{"formula": "CaZr2Zn9", "sg": "R-3m", "xc": "DFT (r2SCAN)", "mean Bader charge on calcium atoms [e]": 1.35, "mean Bader charge on zirconium atoms [e]": 1.20, "mean Bader charge on zinc atoms [e]": -0.42}
{"formula": "Sc2ZrRh", "sg": "Imm2", "xc": "DFT (r2SCAN)", "mean Bader charge on scandium atoms [e]": 1.26, "mean Bader charge on zirconium atoms [e]": 0.00, "mean Bader charge on rhodium atoms [e]": -2.52}
{"formula": "KPu2Br8", "sg": "P-1", "xc": "r2SCAN+U", "mean Bader charge on potassium atoms [e]": 0.89, "mean Bader charge on plutonium atoms [e]": 2.06, "mean Bader charge on bromine atoms [e]": -0.63}
{"formula": "VMoRu2", "sg": "P4/mmm", "xc": "DFT (r2SCAN)", "mean Bader charge on vanadium atoms [e]": 1.16, "mean Bader charge on molybdenum atoms [e]": 0.59, "mean Bader charge on ruthenium atoms [e]": -0.87}